{"formula": "interstitial Zn near the interface of amorphous SiO2 on amorphous InGaZnO4 (model 2)", "case": "0.0 Å into the amorphous InGaZnO4 from interface 1, bonded to 4 O at charge +2", "xc": "TASK", "remark": "one site in one model; shallow levels aren't counted; includes a wider rearrangement of the stack; the defect moves or rebonds away from this site", "equilibrium charge state over the entire bandgap of amorphous InGaZnO₄ [e]": 2}
{"formula": "C_O + F near the interface of amorphous Al₂O₃ on amorphous InGaZnO₄", "case": "d_int = 1.2 Å (in a-InGaZnO₄, from interface #1)", "xc": "r²SCAN", "remark": "one site in one model; shallow levels aren't counted; includes a wider rearrangement of the stack; its depth differs with its charge", "equilibrium charge state over the entire bandgap of amorphous InGaZnO₄ [e]": 5}